DFT results

Calculations on the reaction O-Ru(EtCp)* + H2O + H2O → O-Ru(OH)* + EtCpH + H2O (co-reactant's ligand exchange; following O-H* + Ru(EtCp)(dmpd) → O-Ru(EtCp)* + Hdmpd; the grafted Ru is bonded to one O and one OH of the surface; dmpd = 2,4-dimethylpentadienyl) on hydroxylated α-cristobalite SiO2(101) with 4.9 single silanols per nm² (cell cross-section 1.63 nm² parallel to the surface) with rev-vdW-DF2//r²SCAN+rVV10 (remark: r2SCAN+rVV10 missed its lab check on barriers; a lower path may exist; a spin crossing wasn't calculated; other bonds change too) yield an energetic span of the reaction path, desorption included (largest rise from any state to a later one) of 4.40 eV. With HSE06-D3(BJ)//r²SCAN+rVV10 with a ωB97M-V cluster correction, we obtain for the etch step (*Si)2(*SiCl)Si• + XeF2(g) → (*Si)2(*SiCl)SiF + XeF(g) (the dangling bond taking F from XeF2) on (100) silicon with a 2×1 dimer reconstruction and every dimer atom singly Cl-terminated (computational cell spanning 1.18 nm² in the surface plane) (remark: r2SCAN+rVV10 missed its lab check on barriers; no saddle was found; semilocal DFT tends to lower or remove radicals' barriers) an overall reaction barrier, taken as the greatest climb from any state to a later one on the energy profile including desorption of 0.19 eV. Calculations on outward diffusion of O at the Si-terminated tetragonal WSi2(112) surface (the most weakly bound atom of an adsorbed layer of 9.7 O atoms/nm² (8 per cell), with the others left on the surface, from its most stable site up to 2.15 Å deep to that on the surface) with BEEF-vdW on rescaled rev-vdW-DF2 geometries (remark: not checked against measurements; the layer reconstructs the surface, and other reconstructions may be lower; metastable, as a structure with another adatom moved lies lower) yield an overall energy barrier without zero-point correction of 0.17 eV. Calculations on the reaction O-H* + Zr(NMe2)4 → O-Zr(NMe2)3* + HNMe2 (first ligand exchange) on hydroxylated (001) surface of monoclinic ZrO2, bearing 7.5 bridging OH groups per square nanometre (cell cross-section 1.07 nm² parallel to the surface) with RPBE//r²SCAN+rVV10 (remark: r2SCAN+rVV10 missed its lab check on barriers; includes a rearrangement after desorption; no saddle was found; other bonds change too; the barrier from the intact adsorbed state is unknown) yield an energetic span of the reaction path, desorption included (largest rise from any state to a later one) of 0.00 eV. Calculations on outward diffusion of H at the Ni-terminated δ-Ni2Si(100) surface (axes b < a < c, 1.9 H atoms/nm², from its most stable site up to 2.15 Å deep to that on the surface) with rev-vdW-DF2 (remark: not checked against measurements) yield an overall energy barrier without zero-point correction of 0.17 eV, a ZPE correction to the activation energy of -0.06 eV and a preexponential factor A at 300 °C of 1.1e+13 s⁻¹. Calculations on subsurface O migration toward the Si-terminated (111) surface of TiSi2 (C54) (axes a < b < c, 1.5 O atoms/nm², from its most stable site up to 2.15 Å deep to that on the surface) with rev-vdW-DF2 (remark: not checked against measurements; the clean surface is partly reconstructed) yield an overall energy barrier without zero-point correction of 0.09 eV, a ZPE correction to the activation energy of -0.02 eV and a preexponential factor A at 300 °C of 7.1e+12 s⁻¹. Calculations on outward diffusion of H at the Cu(111) surface (2.0 H atoms/nm², from its most stable site 2.15 to 4.3 Å deep to that up to 2.15 Å deep) with rev-vdW-DF2 yield an overall energy barrier without zero-point correction of 0.34 eV, a ZPE correction to the activation energy of 0.05 eV and a preexponential factor A at 300 °C of 7e+12 s⁻¹. With r²SCAN+rVV10, we obtain for the etch step *TiCl + *Cl → TiCl2(g) (the Ti is an adatom, and takes Cl from the terrace) on Ti(0001) with 5.1 Cl per nm² on its terrace (1.19 nm² cell) (remark: not checked against measurements; r2SCAN+rVV10's magnetism here may be an artefact; the open-shell product is less sure; the saddle may be that of another motion) an effective barrier including desorption, defined as the largest rise from any state to a later state of 4.61 eV. Calculations on the etch step (*Ge)GeF3 + HF(g) + HF(g) → *GeH + GeF4(g) + HF(g) (HF breaking the last Ge-Ge back bond, with a second HF as the proton's relay; once the site has reacted with 2 HF) on (100) germanium with a 2×1 dimer reconstruction and every dimer atom singly H-terminated (computational cell spanning 1.28 nm² in the surface plane) with RPBE//r²SCAN+rVV10 (remark: r2SCAN+rVV10 missed its lab check on barriers; a barrierless path may exist; a better way to the gas may need less; other bonds change too; the products lie above the transition state; the saddle covers only part of the step) yield an overall reaction barrier, taken as the greatest climb from any state to a later one on the energy profile including desorption of 1.88 eV. Calculations on the etch step *NbF2 + *F → NbF3(g) (the Nb is an adatom, and takes F from the terrace) on Nb(110) with 3.3×10¹⁴ cm⁻² F adsorbed on the terrace (simulation cell with a 1.23 nm² cross-section parallel to the surface) with r²SCAN+rVV10 (remark: not checked against measurements; the open-shell product is less sure) yield an effective barrier including desorption, defined as the largest rise from any state to a later state of 4.56 eV. With BEEF-vdW on rescaled rev-vdW-DF2 geometries, we obtain for diffusion of subsurface N toward the stepped Mo(321) surface (N coverage 1.8 nm⁻², lowest-energy subsurface site (depth ≤ 2.15 Å) → lowest-energy adsorption site) an overall energy barrier without zero-point correction of 0.80 eV. With RPBE on rescaled rev-vdW-DF2 geometries, we obtain for outward hopping of atomic O at the Ru(10-10) facet (O coverage 1.4 nm⁻², lowest-energy subsurface site (depth ≤ 2.15 Å) → lowest-energy adsorption site) an overall energy barrier without zero-point correction of 0.05 eV.